Calculated properties

Q: What does rev-vdW-DF2 give for Al(C2H5)(CH3) on the Al-terminated (110) surface of Al3Ti (remark: some starts fell apart, so it may be short-lived)?
A: The shortest adsorbate-to-substrate Al–Ti bond distance is 2.88 angstrom, the shortest aluminum-aluminum bond from adsorbate to surface is 3.02 angstrom, the maximum Al–C bond distance in the adsorbate is 2.01 angstrom and the adsorbate C–C bond length is 1.54 angstrom.

Q: What does rev-vdW-DF2 give for AlMe2Cl on the (0001) face of bare Ti (coverage 0.84 per nm², intact) (remark: the program warned about an electronic state; at best metastable, as a reacted form is lower in r2SCAN+rVV10)?
A: The shortest Al(adsorbate)-Ti(surface) bond length is 2.67 angstrom.

Q: What does rev-vdW-DF2 give for AlH(N(CH3)2) adsorbed on Al-terminated γ-TiAl(110)?
A: The shortest adsorbate-to-substrate Al–Ti bond distance is 2.69 angstrom, the shortest aluminum-aluminum bond from adsorbate to surface is 2.78 angstrom, the shortest adsorbate-to-substrate N–Al bond distance is 2.00 angstrom, the r(Al–N) within the adsorbate is 2.00 angstrom, the r(C–N) within the adsorbate is 1.48 angstrom and the r(Al–H) within the adsorbate is 1.61 angstrom.

Q: What does vdW-DF2 give for AlMe3 adsorbed on bare TiN(111), ending in Ti (coverage 1.08 per nm², intact) (remark: the program warned about an electronic state; may include a change of the slab's magnetic state; at best metastable, as a reacted form is lower in r2SCAN+rVV10)?
A: The shortest Al(adsorbate)-Ti(surface) bond length is 2.72 angstrom.